bilayer of a-Al2O3 on top of a-SiO2, Al atom (bonded to 5 O at 1.73 to 1.91 Å; 4.3 Å into the amorphous Al2O3 from the interface) in a stack
functional: HSE06
remark: one small model of the interface
ground-state IAO charge of Al: 1.33 e